First-principles data

GGA-PBEsol gives the point defect Cd_Ag in hexagonal Au3Ag2Bi3 [P63/mcm] (substitution level 1/8) a density of states within about 0.4 eV of the Fermi level of 0.368 states/eV per atom.